First-principles data

[DFT (PBEsol)] LiAlSe2 (No. 140): V/N = 20.5 Å³/atom
[HSEsol] Mn5FePt2Ni8 (P-1): density of states N(E) averaged over approximately EF ± 0.4 eV = 0.299 states/eV per atom, spin polarization near EF = -31.99 %, largest atomic spin magnetic moment = 3.935 μ_B
[HSEsol] TiSn2S6 (No. 162): computed direct band gap = 1.092 eV
[SCAN] BaCaMo2O8 (No. 82) (remark: doubtful): orientationally averaged effective hole mass (harmonic average) = 2.525 m_0
[LAK] RaSb2O6 (P-31m) (remark: doubtful): orientationally averaged effective hole mass (harmonic average) = 1.917 m_0
[r2SCAN meta-GGA] KBaAs (P-62m), on the lattice of KBaSb: mean NN distance = 3.517 Å, average As-site bond length (9 nearest neighbors) = 3.625 Å
[DFT (PBEsol)] GaSc2N3 (No. 38): V/N = 12.5 Å³/atom
[DFT (PBEsol)] CaCuOS (No. 186): elastic stiffness c33 = 89.22 GPa, elastic stiffness c44 = 26.79 GPa, ν (Hill average) = 0.349, longitudinal acoustic velocity (polycrystalline average) = 5.413 km/s, isotropic aggregate VS = 2.608 km/s, elastic Debye temperature θD = 345.6 K
[r2SCAN+D3(BJ)] Bi2Te3 (No. 164), biaxial ε∥ = -2%, (0001) plane: orientationally averaged effective hole mass (harmonic average) = 0.337 m_0, ΔE vs. the undeformed cell = 6.409 meV/atom, average in-plane stress (σxx + σyy)/2 (tensile > 0) = -1.464 GPa [experiment: unstrained Bi2Te3 (R-3m): hole mass = 0.2 m_e (300 K)]
[GW (G0W0@PBE)] Bi2CuAgO4 (No. 187), in the unit cell of Y2CuAgO4: computed direct band gap = 2.075 eV
[DFT (PBEsol)] RbLi2BrCl2 (No. 71), uniaxial strain ∥ [010]: -1.6% (remark: doubtful): orientationally averaged effective hole mass (harmonic average) = 1.095 m_0
[r2SCAN+D3(BJ)] C6H16CoN10O8 (P-1): net magnetization = 0.07 μB/atom
[DFT (PBEsol)] PbHg2SeTe2 (No. 139): min. optical phonon freq. at Γ (imag. as negative) = 23.91 cm^-1
[LAK] hcp Al (P63/mmc): density of states N(E) averaged over approximately EF ± 0.2 eV = 0.380 states/eV per atom, Fermi velocity averaged over the Fermi surface = 15.16 10⁵ m/s
[r2SCAN meta-GGA] ScMnPb (No. 129), in the unit cell of ScMnGe (remark: doubtful): M_orb for the most magnetic atomic species = 0.022 μ_B
[r2SCAN meta-GGA] Mn2FePdNi2 (No. 156): density of states N(E) averaged over approximately EF ± 0.2 eV = 0.619 states/eV per atom, spin polarization near EF = -57.01 %, largest atomic spin magnetic moment = 3.777 μ_B
[DFT (PBEsol)] Pd5Hf (No. 65): formation energy per atom = -0.65 eV atom⁻¹
[PET-MAD-S 1.6 (machine-learned potential)] MgScNO (Pbcm): V/N = 12.3 Å³/atom
[DFT (PBEsol)] Na3AsS4 (No. 121): formation energy per atom = -0.70 eV atom⁻¹
[HSE06+D3] C2HgN2O2 (No. 12): computed direct band gap = 4.051 eV, orientationally averaged effective hole mass (harmonic average) = 1.662 m_0
[DFT (PBEsol)] Lu4Co2NiZn (No. 166), in the unit cell of Sc4Co2NiZn: elastic stiffness c33 = 256.1 GPa, elastic stiffness c44 = 57.30 GPa, ν (Hill average) = 0.338, longitudinal acoustic velocity (polycrystalline average) = 4.404 km/s, isotropic aggregate VS = 2.180 km/s, elastic Debye temperature θD = 292.2 K
[DFT (PBEsol)] TiNb11 (Immm), at 4 GPa: V/N = 17.0 Å³/atom
[MACE-MPA-0 (machine-learned potential)] Pt6FeIr (No. 164): formation energy per atom = -0.03 eV atom⁻¹
[DFT-LDA] Gd3Pt2AuIn3 (No. 189): net magnetization = 2.35 μB/atom
[HSE06+D3] O2ClF (No. 9) (remark: doubtful: two programs disagree under rev-vdW-DF2): V/N = 16.8 Å³/atom
[BEEF-vdW] BaCa2Sn (Cmcm), +1.6% biaxial strain in the (001) plane: density of states N(E) averaged over approximately EF ± 0.2 eV = 0.458 states/eV per atom
[DFT (PBEsol)] Ag3Ni2F7 (No. 139), P = 16 GPa: V/N = 11.2 Å³/atom
[SevenNet-0 (machine-learned potential)] Cs2In3I2Br3 (No. 12) (remark: doubtful: it relaxed to a cell whose proportions differ from the given one's by over 8%): formation energy per atom = -1.15 eV atom⁻¹
[MACE-MPA-0 (machine-learned potential)] Ti10Mn8FeCu (I4/mmm): elastic stiffness c44 = 51.63 GPa, ν (Hill average) = 0.322, longitudinal acoustic velocity (polycrystalline average) = 6.188 km/s, isotropic aggregate VS = 3.171 km/s, elastic Debye temperature θD = 446.3 K
[DFT (PBEsol)] CsCl-type PtZr: density of states N(E) averaged over approximately EF ± 0.2 eV = 1.025 states/eV per atom, Fermi velocity averaged over the Fermi surface = 5.558 10⁵ m/s
[WC] AuSb3O6 (P2/m), at 10 GPa: effective mass of electrons = 1.29 m_0
[SOGGA] HfFeH (Pmma): net magnetization = 0.31 μB/atom